According to hybrid DFT (HSE06), the (100) surface of ZrHfSe4 in I-4m2 (10.5 Å film) has a computed band gap of 1.2 eV.